Calculated properties

r2SCAN+rVV10 run on Cs4BrF2 (R-3m) finished: net magnetic moment = 0.00 μB per atom
derived from harmonic phonons (r2SCAN+U, with PBEsol+U's Born charges) run on triclinic Co1 F5 Li3 (P-1, triclinic) finished: harmonic heat capacity per volume at 298 K by r2SCAN+U = 3.49 MJ/(m³·K)